Calculated properties

| formula | symmetry | method | result |
|---|---|---|---|
| PtSmGe2 | Immm | DFT-r2SCAN | formation energy -0.97 eV/atom |
| BaCu2Te2O6Cl2 | P2_1 | r²SCAN shifted to the HSE06 gap | refractive index at long wavelengths 1.93; electronic permittivity 3.72; refractive index at 589 nm 1.98; birefringence at long wavelengths 0.027; birefringence at 589 nm 0.031; Abbe number 23 |
| CaFe2O4-type La2BaO4 | - | DFT-r2SCAN | electron effective mass 0.91 m_e |
| VPuO3 | P-1 | r²SCAN+U | distance to the next valence band of its spin 0.00 eV |
| InLaGeS4 | P2_1 | r²SCAN+rVV10 | field gradient Vzz (La) -6.62 ×10²¹ V/m²; field gradient's asymmetry (La) 0.84; quadrupole coupling size (La) 33.0 MHz; highest NQR line (La) 6.53 MHz; field gradient Vzz (In) -4.34 ×10²¹ V/m²; field gradient's asymmetry (In) 0.78 |
| CoTiC | P-62m | DFT-r2SCAN | states at the Fermi level per eV per atom of its element (Ti 3d) 0.40; states at the Fermi level per eV per atom of its element (Co 3d) 0.35; states at the Fermi level per eV per atom of its element (C 2p) 0.10 |
| Cu2Sc3Y | Pmc2_1 | DFT-r2SCAN | field gradient Vzz (Y) -3.83 ×10²¹ V/m²; field gradient's asymmetry (Y) 0.33 |
| Cd2PdLi | Fm-3m | DFT-r2SCAN | plasma frequency 8.06 eV; rms Fermi velocity 11.6 ×10⁵ m/s; resistivity times mean free path 9.03 ×10⁻¹⁶ Ω m² |
| Sr2AcPaN4 | P2/m | DFT-HSE06 | computed band gap 1.51 eV |
| GaZn2La2 | C2/m | DFT-r2SCAN | states at the Fermi level 0.70 per eV per atom |
| ScNbCo4 | F-43m | DFT-r2SCAN | elastic constant (C11) 237 GPa; elastic constant (C12) 138 GPa; elastic constant (C44) 85.1 GPa |
| BiRh2Te2 | P63/mmc | r²SCAN+rVV10 | states at the Fermi level 0.40 per eV per atom |